Calculated properties

Formula, System, Theory, Remark, Result
an isolated pair of neutral In and Sn atoms, "lowest electronic state found, relative to the separate atoms", scalar-relativistic r2SCAN, not checked against measurements, interaction potential at an internuclear distance of 0.8 Å 689.7 eV; interaction potential at an internuclear distance of 0.9 Å 439.1 eV; interaction potential at an internuclear distance of 1 Å 283.1 eV; interaction potential at an internuclear distance of 1.1 Å 182.0 eV; interaction potential at an internuclear distance of 1.2 Å 116.8 eV; interaction potential at an internuclear distance of 1.3 Å 74.99 eV
isolated system of one neutral nitrogen atom and one neutral molybdenum atom, "lowest-energy electronic solution found, vs. two non-interacting atoms", scalar-relativistic r2SCAN, not checked against measurements, interaction potential at an internuclear distance of 1 Å 31.74 eV; interaction potential at an internuclear distance of 1.1 Å 15.24 eV; interaction potential at an internuclear distance of 1.2 Å 5.637 eV; interaction potential at an internuclear distance of 1.3 Å 0.061 eV; interaction potential at an internuclear distance of 1.4 Å -3.035 eV; interaction potential at an internuclear distance of 1.5 Å -4.550 eV
isolated system of one neutral niobium atom and one neutral ruthenium atom, "lowest-energy electronic solution found, vs. two non-interacting atoms", scalar-relativistic Hartree-Fock, not checked against measurements, interaction potential at an internuclear distance of 0.3 Å 10721.9 eV; interaction potential at an internuclear distance of 0.35 Å 7317.9 eV; interaction potential at an internuclear distance of 0.4 Å 5168.7 eV; interaction potential at an internuclear distance of 0.45 Å 3625.5 eV; interaction potential at an internuclear distance of 0.5 Å 2618.8 eV; interaction potential at an internuclear distance of 0.6 Å 1481.3 eV
an isolated pair of neutral C and Rh atoms, "lowest electronic state found, relative to the separate atoms", scalar-relativistic r2SCAN, not checked against measurements, interaction potential at an internuclear distance of 0.15 Å 8896.4 eV; interaction potential at an internuclear distance of 0.2 Å 5249.6 eV; interaction potential at an internuclear distance of 0.25 Å 3320.3 eV; interaction potential at an internuclear distance of 0.3 Å 2175.2 eV; interaction potential at an internuclear distance of 0.35 Å 1475.4 eV; interaction potential at an internuclear distance of 0.4 Å 1036.1 eV
an isolated pair of neutral Cl and Zn atoms, "lowest electronic state found, relative to the separate atoms", scalar-relativistic LDA, not checked against measurements, interaction potential at an internuclear distance of 0.5 Å 983.1 eV; interaction potential at an internuclear distance of 0.6 Å 537.8 eV; interaction potential at an internuclear distance of 0.7 Å 297.8 eV; interaction potential at an internuclear distance of 0.8 Å 174.1 eV; interaction potential at an internuclear distance of 0.9 Å 107.3 eV; interaction potential at an internuclear distance of 1 Å 68.19 eV
an isolated pair of neutral V and Os atoms, "lowest electronic state found, relative to the separate atoms", scalar-relativistic CCSD(T), "not checked against measurements; lacks spin-orbit coupling, which matters here", interaction potential at an internuclear distance of 1.6 Å -0.834 eV
isolated system of one neutral rubidium atom and one neutral lead atom, "lowest-energy electronic solution found, vs. two non-interacting atoms", scalar-relativistic r2SCAN, "not checked against measurements; lacks spin-orbit coupling, which matters here", interaction potential at an internuclear distance of 1.8 Å 14.57 eV; interaction potential at an internuclear distance of 2 Å 7.274 eV; interaction potential at an internuclear distance of 2.2 Å 3.542 eV; interaction potential at an internuclear distance of 2.4 Å 1.357 eV; interaction potential at an internuclear distance of 2.6 Å -0.024 eV; interaction potential at an internuclear distance of 2.8 Å -0.803 eV
an isolated pair of neutral Fe and Pb atoms, "lowest electronic state found, relative to the separate atoms", scalar-relativistic Hartree-Fock, not checked against measurements, interaction potential at an internuclear distance of 0.8 Å 482.1 eV; interaction potential at an internuclear distance of 0.9 Å 303.3 eV
isolated system of one neutral ruthenium atom and one neutral rhodium atom, "lowest-energy electronic solution found, vs. two non-interacting atoms", scalar-relativistic MP2, "not checked against measurements; far from CCSD(T), as second order isn't enough", interaction potential at an internuclear distance of 1.4 Å 18.94 eV; interaction potential at an internuclear distance of 1.5 Å 8.376 eV; interaction potential at an internuclear distance of 1.6 Å 2.044 eV
isolated system of one neutral boron atom and one neutral cesium atom, "lowest-energy electronic solution found, vs. two non-interacting atoms", scalar-relativistic MP2, not checked against measurements, interaction potential at an internuclear distance of 2 Å 1.008 eV; interaction potential at an internuclear distance of 2.2 Å 0.002 eV; interaction potential at an internuclear distance of 2.4 Å -0.542 eV
isolated system of one neutral argon atom and one neutral indium atom, "lowest-energy electronic solution found, vs. two non-interacting atoms", scalar-relativistic LDA, not checked against measurements, interaction potential at an internuclear distance of 2 Å 3.166 eV; interaction potential at an internuclear distance of 2.2 Å 1.432 eV; interaction potential at an internuclear distance of 2.4 Å 0.590 eV; interaction potential at an internuclear distance of 2.6 Å 0.187 eV; interaction potential at an internuclear distance of 2.8 Å 0.003 eV; interaction potential at an internuclear distance of 3 Å -0.071 eV
an isolated pair of neutral C and K atoms, "lowest electronic state found, relative to the separate atoms", scalar-relativistic r2SCAN, not checked against measurements, interaction potential at an internuclear distance of 0.1 Å 8558.4 eV; interaction potential at an internuclear distance of 0.125 Å 6024.1 eV; interaction potential at an internuclear distance of 0.15 Å 4464.1 eV; interaction potential at an internuclear distance of 0.2 Å 2681.7 eV; interaction potential at an internuclear distance of 0.25 Å 1713.4 eV; interaction potential at an internuclear distance of 0.3 Å 1140.9 eV
isolated system of one neutral krypton atom and one neutral thallium atom, "lowest-energy electronic solution found, vs. two non-interacting atoms", scalar-relativistic LDA, "not checked against measurements; lacks spin-orbit coupling, which matters here", interaction potential at an internuclear distance of 1.1 Å 166.5 eV; interaction potential at an internuclear distance of 1.2 Å 110.1 eV; interaction potential at an internuclear distance of 1.3 Å 74.17 eV; interaction potential at an internuclear distance of 1.4 Å 50.61 eV; interaction potential at an internuclear distance of 1.5 Å 34.83 eV; interaction potential at an internuclear distance of 1.6 Å 24.12 eV
isolated system of one neutral helium atom and one neutral yttrium atom, "lowest-energy electronic solution found, vs. two non-interacting atoms", scalar-relativistic r2SCAN, not checked against measurements, interaction potential at an internuclear distance of 0.7 Å 77.35 eV; interaction potential at an internuclear distance of 0.8 Å 50.48 eV; interaction potential at an internuclear distance of 0.9 Å 34.06 eV; interaction potential at an internuclear distance of 1 Å 23.29 eV; interaction potential at an internuclear distance of 1.1 Å 15.94 eV; interaction potential at an internuclear distance of 1.2 Å 10.84 eV
isolated system of one neutral aluminum atom and one neutral silicon atom, "lowest-energy electronic solution found, vs. two non-interacting atoms", scalar-relativistic ωB97M-V, not checked against measurements, interaction potential at an internuclear distance of 0.4 Å 884.1 eV; interaction potential at an internuclear distance of 0.45 Å 683.1 eV; interaction potential at an internuclear distance of 0.5 Å 529.3 eV; interaction potential at an internuclear distance of 0.6 Å 299.3 eV; interaction potential at an internuclear distance of 0.7 Å 176.7 eV; interaction potential at an internuclear distance of 0.8 Å 110.2 eV
isolated system of one neutral neon atom and one neutral lutetium atom, "lowest-energy electronic solution found, vs. two non-interacting atoms", scalar-relativistic MP2, not checked against measurements, interaction potential at an internuclear distance of 1.3 Å 20.95 eV; interaction potential at an internuclear distance of 1.4 Å 13.62 eV; interaction potential at an internuclear distance of 1.5 Å 8.848 eV; interaction potential at an internuclear distance of 1.6 Å 5.783 eV; interaction potential at an internuclear distance of 1.8 Å 2.603 eV; interaction potential at an internuclear distance of 2 Å 1.334 eV
isolated system of one neutral iron atom and one neutral yttrium atom, "lowest-energy electronic solution found, vs. two non-interacting atoms", scalar-relativistic Hartree-Fock, not checked against measurements, interaction potential at an internuclear distance of 0.25 Å 10366.3 eV; interaction potential at an internuclear distance of 0.3 Å 6851.9 eV; interaction potential at an internuclear distance of 0.35 Å 4542.9 eV; interaction potential at an internuclear distance of 0.4 Å 3147.5 eV; interaction potential at an internuclear distance of 0.45 Å 2265.4 eV; interaction potential at an internuclear distance of 0.5 Å 1657.6 eV
isolated system of one neutral sulfur atom and one neutral chlorine atom, "lowest-energy electronic solution found, vs. two non-interacting atoms", scalar-relativistic LDA, not checked against measurements, interaction potential at an internuclear distance of 0.45 Å 897.8 eV; interaction potential at an internuclear distance of 0.5 Å 668.2 eV; interaction potential at an internuclear distance of 0.6 Å 398.5 eV; interaction potential at an internuclear distance of 0.7 Å 256.8 eV; interaction potential at an internuclear distance of 0.8 Å 172.2 eV; interaction potential at an internuclear distance of 0.9 Å 114.3 eV
an isolated pair of neutral Ca and Rh atoms, "lowest electronic state found, relative to the separate atoms", scalar-relativistic LDA, not checked against measurements, interaction potential at an internuclear distance of 0.6 Å 896.2 eV; interaction potential at an internuclear distance of 0.7 Å 522.2 eV; interaction potential at an internuclear distance of 0.8 Å 299.4 eV; interaction potential at an internuclear distance of 0.9 Å 175.2 eV; interaction potential at an internuclear distance of 1 Å 104.8 eV; interaction potential at an internuclear distance of 1.1 Å 62.95 eV
isolated system of one neutral antimony atom and one neutral lutetium atom, "lowest-energy electronic solution found, vs. two non-interacting atoms", scalar-relativistic LDA, not checked against measurements, interaction potential at an internuclear distance of 0.9 Å 427.6 eV; interaction potential at an internuclear distance of 1 Å 271.0 eV; interaction potential at an internuclear distance of 1.1 Å 176.6 eV; interaction potential at an internuclear distance of 1.2 Å 116.2 eV; interaction potential at an internuclear distance of 1.3 Å 76.60 eV; interaction potential at an internuclear distance of 1.4 Å 50.02 eV
an isolated pair of neutral Kr and W atoms, "lowest electronic state found, relative to the separate atoms", scalar-relativistic r2SCAN, not checked against measurements, interaction potential at an internuclear distance of 0.35 Å 9072.5 eV; interaction potential at an internuclear distance of 0.4 Å 6210.6 eV; interaction potential at an internuclear distance of 0.45 Å 4384.1 eV; interaction potential at an internuclear distance of 0.5 Å 3138.2 eV; interaction potential at an internuclear distance of 0.6 Å 1643.4 eV; interaction potential at an internuclear distance of 0.7 Å 925.7 eV
isolated system of one neutral silicon atom and one neutral iodine atom, "lowest-energy electronic solution found, vs. two non-interacting atoms", scalar-relativistic PBE0, not checked against measurements, interaction potential at an internuclear distance of 1.2 Å 63.06 eV; interaction potential at an internuclear distance of 1.3 Å 43.24 eV; interaction potential at an internuclear distance of 1.4 Å 28.93 eV; interaction potential at an internuclear distance of 1.5 Å 18.62 eV; interaction potential at an internuclear distance of 1.6 Å 11.29 eV; interaction potential at an internuclear distance of 1.8 Å 2.655 eV
isolated system of one neutral technetium atom and one neutral osmium atom, "lowest-energy electronic solution found, vs. two non-interacting atoms", scalar-relativistic ωB97M-V, not checked against measurements, interaction potential at an internuclear distance of 0.35 Å 10865.7 eV; interaction potential at an internuclear distance of 0.4 Å 7446.3 eV; interaction potential at an internuclear distance of 0.45 Å 5179.3 eV; interaction potential at an internuclear distance of 0.5 Å 3655.5 eV; interaction potential at an internuclear distance of 0.6 Å 1962.4 eV; interaction potential at an internuclear distance of 0.7 Å 1125.0 eV
isolated system of one neutral molybdenum atom and one neutral lanthanum atom, "lowest-energy electronic solution found, vs. two non-interacting atoms", scalar-relativistic ωB97M-V, not checked against measurements, interaction potential at an internuclear distance of 0.35 Å 8844.1 eV; interaction potential at an internuclear distance of 0.4 Å 6091.5 eV; interaction potential at an internuclear distance of 0.45 Å 4383.6 eV; interaction potential at an internuclear distance of 0.5 Å 3243.0 eV; interaction potential at an internuclear distance of 0.6 Å 1838.5 eV; interaction potential at an internuclear distance of 0.7 Å 1060.2 eV